At the DD-PBE0 + transition-state theory with r2SCAN prefactors level, a-InGaZnO4 with interstitial H (N = 168 atoms, sample 8) (remark: a learned potential made the glass; the activation energy is too high, to judge by measurements; corrected for the glass's own relaxation) shows a log₁₀(D / cm² s⁻¹) in charge state +1 at 100 °C of -19.6, a log₁₀(D / cm² s⁻¹) in charge state +1 at 200 °C of -15.8, a log₁₀(D / cm² s⁻¹) in charge state +1 at 300 °C of -13.4 and a log₁₀(D / cm² s⁻¹) in charge state +1 at 400 °C of -11.7.